Computed values

crystal & symmetry & method & lifetime of delocalized positrons in the perfect lattice [ps] \\
\hline
GdLi$_{3}$Sb$_{2}$ & P$\bar{3}$m1, No. 164 & two-component LDA & 217 \\
GdRu$_{3}$Si$_{2}$ & P6/mmm, No. 191 & two-component LDA & 137 \\